InGaZnO$_{4}$ in P2/m, monoclinic, $\mathrm{Li_{Zn}}$-$\mathrm{V_{O}}$, Ga and Zn ordered in rows, charge 0, spin 1/2, on the O site with 3 In and 1 Zn at a mean 2.12 Å, about Cs symmetry, nucleus: In with 6 O at 2.14 to 2.21 Å, 5.79 Å from the atom with the most spin by DFT-HSE06 (remark: this charge is never the stable one; the isotropic part lacks core polarization) → ¹¹⁵In hyperfine A-tensor eigenvalue with the smallest absolute value 51.4 MHz, principal ¹¹⁵In hyperfine coupling constant of intermediate magnitude 52.0 MHz, principal ¹¹⁵In hyperfine coupling constant of largest magnitude 53.1 MHz
bixbyite In$_{2}$O$_{3}$ in Ia$\bar{3}$, cubic, $\mathrm{Zn_{In}}$ defect, charge +1, spin 1, on the In site with 6 O at a mean 2.19 Å, about C2 symmetry, nucleus: In with 6 O at 2.15 to 2.26 Å, 2.26 Å from the atom with the most spin, mean of 2 alike by DFT-HSE06 (remark: a lower, rearranged state exists; the isotropic part lacks core polarization) → ¹¹⁵In hyperfine A-tensor eigenvalue with the smallest absolute value -32.5 MHz, principal ¹¹⁵In hyperfine coupling constant of intermediate magnitude -33.3 MHz, principal ¹¹⁵In hyperfine coupling constant of largest magnitude -36.0 MHz
zinc-blende InP in F-43m, vacancy of P, charge +2, spin 1/2, about C3v symmetry, nucleus: In with 3 P at 2.51 Å, with the most spin, mean of 3 alike by DFT-HSE06 (remark: this charge is never the stable one; the isotropic part lacks core polarization) → ¹¹⁵In hyperfine A-tensor eigenvalue with the smallest absolute value 80.2 MHz, principal ¹¹⁵In hyperfine coupling constant of intermediate magnitude 80.4 MHz, principal ¹¹⁵In hyperfine coupling constant of largest magnitude 203 MHz